Simulation summary

Q: What does PBEsol give for a Zn atom occupying a Fe lattice site (next to 8 Fe) in Fe7Co in Im-3m, #229 (with 14.3% zinc)?
A: The spin polarization P close to the Fermi level is -19.24 % and the maximum atom-resolved spin moment is 2.516 μB.